First-principles data

1. Cu$_{6}$Ni in C2/m, (100)-oriented surface, 8.3 Å film: LDA electronic density of states near the Fermi level (within about 0.2 eV) 0.426 states/eV per atom